cubic perovskite BaMoO₃ (Pm3̄m), +2.4% biaxial strain in the (001) plane by hybrid DFT (HSE06) (remark: doubtful) → elastic strain energy 8.900 meV/atom